First-principles data

Q: What does r²SCAN give for Au6La5Sr (#65)?
A: The states at the Fermi level per eV per atom of its element (Sr 4d) is 0.54, the states at the Fermi level per eV per atom of its element (La 5d) is 0.95, the states at the Fermi level per eV per atom of its element (La 4f) is 0.14 and the states at the Fermi level per eV per atom of its element (Au 5d) is 0.097.

Task: estimate the r²SCAN result for Sr2Ag3In4Ga (P-4m2).
Answer: volume 25.2 Å³ per atom

Task: estimate the r2SCAN shifted to the HSE06 gap result for ZnCd4S5 (#160).
Answer: refractive index at 589 nm (across c) 2.48 and refractive index at 589 nm (along c) 2.49

Task: estimate the r²SCAN result for Zn3PdRh2Zr3 (#189).
Answer: states at the Fermi level per eV per atom of its element (Zr 4d) 1.07, states at the Fermi level per eV per atom of its element (Rh 4d) 0.32, states at the Fermi level per eV per atom of its element (Pd 4d) 0.14 and states at the Fermi level per eV per atom of its element (Zn 3d) 0.011

Q: What does r²SCAN give for Sc2Rh6C (Fm-3m)?
A: The unscreened plasma energy of free electrons is 5.15 eV, the lowest plasmon is 9.86 eV, the sunlight absorbed by an opaque piece is 41 %, the daylight through a 10 nm film is 18 % and the mean interband ε2 from 800 to 2500 nm is 35.

Task: estimate the HSE result for MnLa2O5 (#14).
Answer: calculated band gap 2.80 eV

Task: estimate the r²SCAN result for RhIrCu (P4/nmm).
Answer: mean Bader charge (Rh) -0.07 e, mean Bader charge (Ir) -0.02 e and mean Bader charge (Cu) 0.09 e

Task: estimate the r²SCAN result for Co6TiAs4 (#187).
Answer: site moments (Ti) 0.82 μB

Task: estimate the r²SCAN result for Y3Ga2Sn3 (Cmcm).
Answer: unscreened plasma energy of free electrons 3.28 eV, least unscreened plasma energy over polarisations 3.14 eV, lowest plasmon 13.91 eV, sunlight absorbed by an opaque piece 42 %, daylight through a 10 nm film 19 % and width of hyperbolic range 0.00 eV

Task: estimate the r²SCAN result for Hf3AuC (Pm-3m).
Answer: colour CIELAB (L*) 73, colour CIELAB (a*) -3, colour CIELAB (b*) -9 and colour CIELAB (C*) 10

Task: estimate the r²SCAN result for Sr2GeS8O28 (P21/c).
Answer: quadrupole coupling size (Ge) 17.0 MHz and highest NQR line (Ge) 2.71 MHz

Q: What does r²SCAN give for TiNbMoRh (P4mm)?
A: The energy of formation is -0.43 eV per atom.

Task: estimate the r²SCAN result for VNbO5 (#14).
Answer: distance to the next valence band 0.00 eV

Q: What does r2SCAN+rVV10 give for C11H11N3 (#5)?
A: The electrons per atom (filled shells, C 2p) is 2.7, the band centre from the valence band top (filled shells, C 2p) is -5.24 eV, the electrons per atom (filled shells, H 1s) is 0.6, the band centre from the valence band top (filled shells, H 1s) is -6.91 eV, the electrons per atom (filled shells, N 2p) is 3.7 and the band centre from the valence band top (filled shells, N 2p) is -5.41 eV.

Task: estimate the r²SCAN result for TiCuSi (Pnma).
Answer: reflectance (450 nm) 45 %, reflectance (550 nm) 48 %, reflectance (633 nm) 50 % and reflectance (650 nm) 51 %

Task: estimate the r²SCAN result for Sr2Cu4ZnGe3 (P-4m2).
Answer: width of hyperbolic range 0.00 eV and mean interband ε2 from 800 to 2500 nm 31

Q: What does r2SCAN shifted to the HSE06 gap give for Na3Sr2NpO6 (C2/m)?
A: The refractive index at long wavelengths is 1.78, the electronic permittivity is 3.18, the refractive index at 589 nm is 1.81, the birefringence at long wavelengths is 0.061, the birefringence at 589 nm is 0.067 and the Abbe number is 35.

Task: estimate the r2SCAN+rVV10 result for Bi3Hf4Te (#59).
Answer: mean Bader basin volume (Hf) 18.1 Å³, mean Bader basin volume (Bi) 33.5 Å³ and mean Bader basin volume (Te) 32.8 Å³

Q: What does HSE give for IrBiTe (#198)?
A: The calculated band gap is 0.98 eV.

Task: estimate the r²SCAN result for RhIrGa2 (Fm-3m).
Answer: absorption of a small sphere in water (400 to 700 nm) 15 μm²/μm³ and absorption of a small sphere in water (700 to 1350 nm) 7.0 μm²/μm³

Q: What does r²SCAN give for InTa3 (#123)?
A: The permittivity at 633 nm (ε1) is 2.7 and the permittivity at 633 nm (ε2) is 23.

Task: estimate the r²SCAN result for Ra2SrTi3O9 (Cmm2).
Answer: distance to the next valence band 0.24 eV

Q: What does r²SCAN give for MnLiKN2 (#12)?
A: The volume is 13.3 Å³ per atom.

Q: What does r²SCAN give for Zn2La3Si2 (#12)?
A: The volume is 24.2 Å³ per atom.